Simulation summary

B1 Ba1 Br1 O3 Pb1 (space group P3) | DFT-LDA | direction-averaged optical dielectric constant: 3.616 | zero-frequency electronic refractive index (directional average): 1.901 | Δn (ne − no): -0.021
Pt3Cd2Cu (space group P-3m1) | OFR2 | volume per atom: 15.7 A^3/atom
t-zirconia, at 20 GPa | HSE | calculated energy band gap: 5.69 eV; vs experiment: ZrO2 (tetragonal, P42/nmc) at ambient pressure: band gap = 5.8 eV
I2 Li1 Tl1 (space group Cmcm) | DFT-LDA (remark: doubtful) | me*: 0.35 m₀
Au1 Y1 Zr2 (space group P4mm) | DFT-LDA | density of states within about 0.2 eV of the Fermi energy: 0.992 states/eV per atom | Fermi velocity averaged over the Fermi surface: 2.751 10⁵ m/s
CsCl-type AuMg | GGA-PBEsol | density of states within about 0.4 eV of the Fermi energy: 0.276 states/eV per atom | Γ-point frequency of the computational cell's topmost phonon branch: 258.9 cm⁻¹
Ru6 Si1 Zn1 (space group P4/mmm) | HISS | wavenumber of the lowest-lying optical phonon at the Brillouin zone centre (negative if imaginary): 94.20 cm⁻¹
C1 Ge5 (space group P21) | GGA-PBEsol | volume per atom: 17.0 A^3/atom